the product complex of the gas-phase ligand exchange Ru(acac)2(CO)2 + AlH3 → RuH(acac)(CO)2 + AlH2(acac), singlet; acac: acetylacetonate
functional: ωB97M-V//ωB97X-D3(BJ)
remark: not checked against measurements
enthalpy relative to the separated reactants at 298 K: -307.6 kJ/mol

reactant complex of the gas-phase protolysis MoH2(EtCp)2 + HCl → MoH2(EtCp)Cl + EtCpH, singlet; EtCpH: 1-ethylcyclopentadiene
functional: r2SCAN-D4//ωB97X-D3(BJ)
remark: not checked against measurements
enthalpy relative to the separated reactants at 298 K: -39.7 kJ/mol

reactant adduct in the vapor-phase protolysis step BBr(OH)2 + H2O → B(OH)3 + HBr, singlet
functional: PW6B95-D3(BJ)//ωB97X-D3(BJ)
remark: not checked against measurements
enthalpy relative to the separated reactants at 298 K: -28.3 kJ/mol

reactant complex of the gas-phase ligand exchange Ru(CH3)Cp(CO)2 + Zn(C2H5)2 → Ru(C2H5)Cp(CO)2 + Zn(C2H5)(CH3), singlet
functional: r2SCAN-D4//ωB97X-D3(BJ)
remark: not checked against measurements
enthalpy relative to the separated reactants at 298 K: -16.1 kJ/mol

the reactant complex of the gas-phase protolysis MoO2Cl2 + CH3SH → MoO2(CH3S)Cl + HCl, singlet
functional: r2SCAN-D4//ωB97X-D3(BJ)
remark: not checked against measurements
enthalpy relative to the separated reactants at 298 K: -34.9 kJ/mol

product complex of the gas-phase abstraction Co(tmeda)Cl2 + NH2 → Co(CH3N(CH3)CH2CHN(CH3)CH3)Cl2 + NH3, triplet; tmeda: tetramethylethylenediamine
functional: r2SCAN-D4//ωB97X-D3(BJ)
remark: not checked against measurements; spin-contaminated
enthalpy relative to the separated reactants at 298 K: -136.1 kJ/mol

intermediate of the gas-phase ligand exchange Mo(CH2CHCH2)Cp(CO)2 + Al(CH3)2Cl → MoCpCl(CO)2 + Al(CH2CHCH2)(CH3)2, singlet, with both the old and the new bonds
functional: ωB97M-V//ωB97X-D3(BJ)
remark: not checked against measurements
enthalpy relative to the separated reactants at 298 K: 8.4 kJ/mol

intermediate of the gas-phase ligand exchange Ir(acac)(CO)2 + TiCl4 → IrCl(CO)2 + Ti(acac)Cl3, singlet, with both the old and the new bonds; acac: acetylacetonate
functional: PW6B95-D3(BJ)//ωB97X-D3(BJ)
remark: not checked against measurements
enthalpy relative to the separated reactants at 298 K: -57.4 kJ/mol